Crystal	Symmetry	System	Method	Result
α-SrTa2O6	-	temperature: 300	Boltzmann equation in PBEsol	mean lattice thermal conductivity at 300 K by the Boltzmann equation in PBEsol 4.91 W/(m K); lattice thermal conductivity in its worst direction at 300 K by the Boltzmann equation in PBEsol 3.41 W/(m K); ratio of the best direction's lattice thermal conductivity to the worst's at 300 K by the Boltzmann equation in PBEsol 2.27; mean width of the phonons, as a share of their frequency, at 300 K by the Boltzmann equation in PBEsol 2.11 %; share of the lattice thermal conductivity that is tunnelling between modes at 300 K by the Boltzmann equation in PBEsol 10.59 %
BiScO3	C2/c	-	HSE06	theoretical least direct gap 4.18 eV; density 7.26 g/cm³; energy above competing phases 36 meV/atom
Mg2MnNb2O8	C2/c	-	r²SCAN+U	volume 11 Å³ per atom
hexagonal Ti3RhC2	P6_3/mmc	-	isotropic Eliashberg theory in r²SCAN	superconducting temperature by isotropic Eliashberg theory in r2SCAN, with any correction for spin-orbit coupling 0.0 K